First-principles data

When an O atom (bonded to 1 Ga and 3 Zn; 2.91 Å from the defect) at an O vacancy holding one H (charge +1; as H on metal; the missing O was bonded to 1 In and 2 Zn; nearest metals Zn at 1.5 Å, Zn at 1.6 Å, In at 2.5 Å, Ga at 2.9 Å and Zn at 3.4 Å) in amorphous InGaZnO4 of low density (5.53 g/cm³) is calculated with LAK on r²SCAN geometries (remark: such values missed their lab check; a learned potential made the glass), the ¹⁷O quadrupole coupling C_Q (eQV_zz/h) is 1.45 MHz.
We ran LAK on r²SCAN geometries on an O atom (bonded to 1 In and 3 Zn; 3.15 Å from the defect) at an O vacancy holding one H (charge +1; as H on metal; the missing O was bonded to 2 In and 2 Zn; nearest metals In at 2.1 Å, Zn at 2.2 Å, In at 2.5 Å, Zn at 2.7 Å and Zn at 2.7 Å) in a-InZnO (In:Zn = 1:3) (remark: such values missed their lab check; a learned potential made the glass) and found that its ¹⁷O quadrupole coupling C_Q (eQV_zz/h) is 3.23 MHz.
When an O atom (of a hydroxyl; neighbours Zn at 1.95 Å (which has 4 O), In at 2.23 Å (5 O); H at 0.996 Å; 1.0 Å from the defect) at interstitial H (charge -1; as a hydroxyl; nearest metals Zn at 2.4 Å, Zn at 2.5 Å, In at 2.6 Å, Zn at 2.7 Å and In at 2.9 Å) in a-InZnO (In:Zn = 1:5) is calculated with LAK on r²SCAN geometries (remark: such values missed their lab check; a learned potential made the glass; it may ionize in a larger cell; metals trap two of the electrons, and in HSE06 such forms are almost never as stable as charge +1), the ¹⁷O quadrupole coupling C_Q (eQV_zz/h) is 5.79 MHz and the η<sub>Q</sub> is 0.43.
We ran HSE06 on r²SCAN geometries on an O atom (bonded to 4 In at 2.09 to 2.29 Å) in amorphous In-Ga-Zn oxide (In:Ga:Zn = 10:1:1) (defect-free, quenched sample 2) (remark: such values missed their lab check; a learned potential made the glass) and found that its ¹⁷O quadrupole coupling C_Q (eQV_zz/h) is -3.12 MHz.
When an O atom (bonded to 3 Ga at 1.87 to 2.18 Å) in amorphous In-Ga oxide (In:Ga = 1:1) (defect-free, quenched sample 2) is calculated with HSE06 on r²SCAN geometries (remark: such values missed their lab check; a learned potential made the glass), the ¹⁷O quadrupole coupling C_Q (eQV_zz/h) is 6.81 MHz.
We ran LAK on r²SCAN geometries on an O atom (bonded to 1 Ga and 3 Zn; 2.92 Å from the defect) at an O vacancy holding two H (charge 0; as two H on metals; the missing O was bonded to 1 Ga and 3 Zn; nearest metals Zn at 2.0 Å, Zn at 2.1 Å, Ga at 2.6 Å, Zn at 2.8 Å and Zn at 3.3 Å) in amorphous In-Ga-Zn-O (In:Ga:Zn = 1:3:6) (remark: such values missed their lab check; a learned potential made the glass) and found that its ¹⁷O quadrupole coupling C_Q (eQV_zz/h) is 3.53 MHz.
When an O atom (bonded to 2 In, 1 Ga and 1 Zn; 2.57 Å from the defect) at interstitial H (charge -1; as H on metal; nearest metals Zn at 1.6 Å, Ga at 1.8 Å, In at 3.0 Å, Zn at 3.5 Å and In at 3.5 Å) in amorphous In-Ga-Zn-O (In:Ga:Zn = 2:1:2) is calculated with r²SCAN (remark: such values missed their lab check; a learned potential made the glass; usually not the lowest form at this charge; includes a lasting rearrangement of the glass), the ¹⁷O quadrupole coupling C_Q (eQV_zz/h) is 2.72 MHz and the η<sub>Q</sub> is 0.83.
When an O atom (bonded to 2 In and 1 Ga at 1.86 to 2.13 Å) in amorphous In-Ga-Zn-O (In:Ga:Zn = 4:1:1) (defect-free, quenched sample 1) is calculated with r²SCAN (remark: such values missed their lab check; a learned potential made the glass), the ¹⁷O quadrupole coupling C_Q (eQV_zz/h) is 3.37 MHz and the η<sub>Q</sub> is 0.10.